Computed values

cubic Ca4Ta6O19 (space group I23) was studied in DFT-r2SCAN, where its ε_∞ (r2SCAN) equals 4.11.
Within r2SCAN+rVV10, orthorhombic Ge2S3 (space group Pnma) is found to have a ΔH_f of -0.3 eV per atom.
monoclinic MgSc2Te4 (space group C2/m) (temperature: 300) was studied in DFT-HSE06, where its c-axis lattice thermal conductivity at 300 K from the Boltzmann transport equation with HSE06 equals 2.69 W m⁻¹ K⁻¹.
orthorhombic PrGaSi (space group Cmcm) was studied in DFT-r2SCAN, where its V/N equals 25 Å³/atom.